Calculated properties

Ti2Pd2Pt intermetallic (space group Cmcm), (100) surface | r2SCAN+rVV10 | surface formation energy: 2.4 J m-2
Hg12Be3OSe15 (space group P1), non-spin-polarized | r2SCAN+rVV10 | calculated direct gap Eg^dir: 0.21 eV